Task: estimate the rev-vdW-DF2 on r2SCAN+rVV10 geometries result for single Mo atom on S-deficient freestanding monolayer 1T-SnS2, one S atom removed from the top surface (remark: the same calculation in r2SCAN+rVV10 missed its lab check; may not be converged; the highest hop lies on one face, not in the crossing).
Answer: energy at the penetration transition state, referenced to the free atom -3.79 eV and energy change from an adatom on the pristine sheet to the transition state for crossing the sheet 0.95 eV

Task: estimate the PBEsol on r2SCAN geometries result for Ti on Ag's site at the intrinsic stacking fault on (111) in Ag (Fm-3m) (remark: not checked against measurements; this method finds another magnetic state).
Answer: ΔE_seg (site adjacent to the fault plane, nearest position, negative = segregation favored) 0.043 eV and minimum segregation energy among sites near the fault, negative if attractive 0.006 eV

Task: estimate the r2SCAN on HSE06 geometries result for Cr on Hf's site in monoclinic HfO2 (P21/c) (charge -1, spin 3/2, about C1 symmetry, nucleus: O with 1 Cr at 1.94 Å and 2 Hf at 2.04 to 2.05 Å, 1.94 Å from the atom with the most spin).
Answer: CQ(¹⁷O) -1.97 MHz and site spin magnetisation (Voronoi-cell integration) 0.013 electrons

Q: What does r2SCAN on HSE06 geometries give for hydrogen at an interstitial site complexed with nitrogen at the oxygen position in hafnon (hafnium silicate) (charge +1, spin 1/2, about C1 symmetry, nucleus: O with 1 Si at 1.61 Å and 2 Hf at 2.18 to 2.26 Å, 2.54 Å from the atom with the most spin) (remark: this charge is never the stable one; in a test radical the isotropic part was over 25% off the all-electron value)?
A: The isotropic part of the ¹⁷O hyperfine tensor is -9.34 MHz and the ¹⁷O axial hyperfine parameter b with A∥ = a + 2b is -8.26 MHz.

Task: estimate the RPBE ΔSCF on r2SCAN+rVV10 geometries result for an F atom (bonded to C; one of 3 alike) of intact adsorbed CF3COOH on adsorbate-free Cu(111) (adsorption density 1.14 nm⁻²) (remark: its lab check passed, but had no case like this; the hole is probably overscreened in this small cell; a charge-transfer final state, so the main line may lie higher).
Answer: F 1s XPS peak position on a Fermi-referenced binding-energy scale calibrated with one measured line 688.27 eV

Task: estimate the RPBE//r2SCAN+rVV10 result for the reaction SiHCl3(g) → SiHCl2* + Cl* (dissociative adsorption; the two halves go to the two atoms of one dimer) at whichever two nearby dimer atoms give the lowest path (bare Si and bare Si) on clean Si(001)-2×1, strained by −1.5% in its plane (2.29 nm² cell) (remark: not checked against measurements).
Answer: adsorption energy before reaction, E(adsorbed) − E(separated) 0.16 eV and product energy referenced to the separated reactants -1.47 eV

Q: What does LAK on r2SCAN geometries give for a Zn atom (neighbours O at 1.90, 2.01 and 2.06 Å; nearest metal Ga at 2.78 Å; 1.9 Å from the defect) at an O vacancy (charge +1; the missing O was bonded to 1 In and 3 Zn; nearest metals In at 1.6 Å, Zn at 1.9 Å, Zn at 2.3 Å, Zn at 2.4 Å and Ga at 3.6 Å) in amorphous phase of InGaZnO4 (270 K/ps quench) (remark: not checked against measurements; a learned potential made the glass; the isotropic part lacks core polarization; this form is never the stable one in HSE06)?
A: The A_iso(⁶⁷Zn) is 132 MHz, the principal ⁶⁷Zn hyperfine coupling constant of smallest magnitude is 123 MHz, the intermediate-magnitude ⁶⁷Zn A-tensor principal component is 126 MHz and the principal ⁶⁷Zn HFCC (largest in magnitude) is 146 MHz.

Task: estimate the transition-state theory with Eckart tunneling on PW6B95-D3(BJ)//ωB97X-D3(BJ) result for the gas-phase oxidative addition Pt(CH3)2 + NH3 → PtH(CH3)2(NH2) (remark: the same calculation in ωB97M-V missed its lab check on rates; may be far slower at low pressure).
Answer: log10(k∞/cm³ molecule⁻¹ s⁻¹) at 100 °C -24.0, log10(k∞/cm³ molecule⁻¹ s⁻¹) at 200 °C -21.8, log10(k∞/cm³ molecule⁻¹ s⁻¹) at 300 °C -20.2 and log10(k∞/cm³ molecule⁻¹ s⁻¹) at 400 °C -19.1

Q: What does r2SCAN + T-matrix and Boltzmann transport give for carbon at the nitrogen position in w-aluminum nitride (q = -1, defect density 1×10²⁰ cm⁻³, without phonon-carrier scattering, orientational average) (remark: this method missed its lab check on dopants that give free carriers; the defect's scattering is probably a little low; the change in the bonds probably reaches beyond the atoms calculated)?
A: The drop in κ_lat at T = 300 K is 12 % and the defect-induced thermal resistivity at 300 K is 0.40 m K/kW.

Task: estimate the LAK on r2SCAN geometries result for an In atom (bonded to 5 O; to 6 O without the defect; 2.29 Å from the defect) at an O vacancy holding one H (charge +1; as H on metal; the missing O was bonded to 3 In; nearest metals In at 2.0 Å, In at 2.3 Å, In at 2.5 Å, Zn at 3.6 Å and In at 3.7 Å) in amorphous In-Ga-Zn oxide (In:Ga:Zn = 3:1:2) (remark: such values missed their lab check, which had only other elements; a learned potential made the glass).
Answer: ¹¹⁵In nuclear quadrupole coupling constant (C_Q) 232 MHz

Task: estimate the DFT-HSE06 result for SrIn4 (#12) (r²SCAN geometry, b < c < a setting).
Answer: product of bulk resistivity and electron mean free path ρ0λ (constant λ, conductivity averaged over directions) 24.6 ×10⁻¹⁶ Ω m²

Task: estimate the LAK result for Pt3Bi2S2 (#199) (r2SCAN-optimized geometry).
Answer: ballistic-limit conductance per cross-sectional area, current crossing the (001) plane 0.208 ×10¹⁵ S/m², ballistic-limit conductance per cross-sectional area, current crossing the (110) plane 0.207 ×10¹⁵ S/m² and ballistic-limit conductance per cross-sectional area, current crossing the (111) plane 0.210 ×10¹⁵ S/m²